1. Fe2Si8As3P5 (P1, #1), P1 order with 58% unlike pairs: hybrid DFT (HSE06) V/N 16.5 A^3/atom
2. TaTiNb4Ge4 (P4/m, #83), +2.25% biaxial strain in the (110) plane: DFT (PBEsol) V/N 16.7 A^3/atom
3. Mn4FeAl2O (P-3m1, #164): DFT (r2SCAN) (remark: doubtful) V/N 13.6 A^3/atom
4. Au2Ag2Ga (P4/mbm, #127): DFT (PBEsol) V/N 17.9 A^3/atom